Computed values

According to PBEsol, La$_{5}$YAu$_{4}$Zn$_{2}$ (space group I4mm) has a mean atomic volume of 24.9 Å³/atom.
At the r2SCAN level, Sr$_{2}$GeAl$_{7}$ (space group P$\bar{4}$m2) shows a formation energy from the elements of -0.26 eV atom⁻¹.
At the LDA level, TiAuAl (space group I4mm) shows a computed bandgap of 0.00 eV.
At the HSE06 level, AgTaCl$_{6}$ (space group R$\bar{3}$) (pressure: 1 GPa) (remark: without LO-TO splitting) shows a highest-frequency Γ mode without LO–TO splitting of 386 cm^-1.
At the v2-sregTM level, Y$_{2}$HfN (space group Immm) (with the lattice vectors of Sc$_{2}$HfN) shows a density of states N(E) averaged over approximately E$_{F}$ ± 0.2 eV of 0.880 states/eV per atom and a ⟨v$_{F}$⟩ of 3.177 10⁵ m/s.
At the PET-OMat-S (machine-learned potential) level, Sn$_{2}$Ge$_{3}$ (space group R3m) shows a bulk elastic modulus of 47 GPa.
According to r2SCAN, SrInSiH (space group P3m1) has a formation energy from the elements of -0.41 eV atom⁻¹.
At the optB86b-vdW level, In$_{7}$As$_{2}$Sb$_{5}$ (space group R3m) (remark: doubtful: it includes the strain energy of another functional's geometry) shows a formation energy from the elements of -0.07 eV atom⁻¹.